First-principles data

compound; symmetry; system; functional; remark; result
NiAs-type palladium monoantimonide; -; pressurized to 4 GPa; GGA-PBEsol; -; relative change in volume ΔV/V_0 -2.985 %
W2TeO9; Cmmm; -3.6% uniaxial strain along [100]; LDA; doubtful: it includes the strain energy of another functional's geometry; ΔE vs. the undeformed cell 1.776 meV/atom